formula & space group & functional & cell volume per atom [Å^3/atom] \\
\hline
cesium thallium tantalum telluride (CsTl$_2$TaTe$_4$) & I$\bar{4}$2m, no. 121 & r2SCAN+rVV10 & 39.0 \\